Computed values

* Ga₄YLi in #187, r2SCAN structure: r²SCAN mean Fermi velocity vF 6.17 ×10⁵ m/s
* cleavage of hydrogen from surface-bound CH₃C(CH₂)CH₂, with CH₃C(CH)CH₂ and H both staying adsorbed, on Mo₃Si(110) terminated by silicon: r2SCAN+rVV10//rev-vdW-DF2 (remark: not checked against measurements) reaction energy for separately adsorbed reactants and products 0.17 eV
* t-Hf₀.₅Zr₀.₅O₂ (112) slab in vacuum (P42/nmc, 8 cation layers), indexed on a 3.6 × 3.6 × 5.2 Å cell, Hf and Zr in alternate planes, with 1 H2O taken up on each face per 37 Å² cell: one-shot HSE06 on r2SCAN+rVV10 orbitals and geometries (remark: not checked against measurements; it may have no barrier to the lower form; sensitive to the arrangement of H; only metastable; the k-mesh can miss a band edge) electron affinity χ referenced to the bulk CBM on the side with the higher vacuum level 2.67 eV, E_vac − E_CBM(bulk) at the face with the lower vacuum level 2.45 eV
* (101)-oriented α-cristobalite SiO₂ with a single-silanol surface concentration of 4.9 × 10¹⁴ cm⁻², S atom (in Cl2HHfS; bonded to H and Hf; accepting an H bond from O) of the adsorbed product of the step O-HfCl3* + H2S → O-HfCl2(SH)* + HCl (earlier: HfCl4 binds at O-H and loses Cl as HCl), coverage 0.61 per nm²: HSE06 ΔSCF on r2SCAN+rVV10 geometries (remark: its lab check passed, but had no case like this; the product may have lower forms) S 2p3/2 core ionization energy (relative to the vacuum level of the surface with no adsorbate, calibrated using one experimental peak) 168.00 eV
* diamond cubic Si in #227, C–F complex (C_Si–Fᵢ), charge +1, C1 but nearly Cs symmetry, local vibrational mode: the 2nd highest of 4: PBEsol at r2SCAN's lattice harmonic vibrational frequency (64-site supercell, single k-point) 618 cm⁻¹
* a shorted capacitor of polar (Pca21) Hf0.5Zr0.5O2 (001) between W(110) electrodes, 8 cation planes thick, ordered alloy, bcc W strained to fit the film, abrupt single-domain model, polarization counted from cubic fluorite, with 1/6 O added for each outermost cation at its top interface, polarized toward the top interface: r2SCAN+rVV10 (remark: not checked against measurements) polarization along the film normal for the mid-film structure at zero electric field, with respect to cubic fluorite 58.2 μC/cm², electric displacement field at the center of the film 58.8 μC/cm², out-of-plane strain εzz in the middle of the film (vs. bulk at the same in-plane lattice constants) -0.2 %, average out-of-plane polar cation–anion displacement in the bulk 0.29 Å
* non-polar orthorhombic Hf₀.₅Zr₀.₅O₂ (space group Pbcn) doped with 12.5 cat.% Si, stress-free, one quasi-random Hf14Zr14Si4O64 cell: r²SCAN (remark: not checked against measurements) shortest edge length of the pseudo-cubic unit cell 4.920 Å, middle pseudocubic lattice parameter 5.082 Å, pseudocubic long-axis length 5.388 Å
* zinc blende Al0.67Sc0.33N with La on 2.08% of the cation sites, stress-free, one quasi-random Al31Sc16LaN48 cell: r2SCAN+rVV10 (remark: not checked against measurements) a lattice parameter 4.555 Å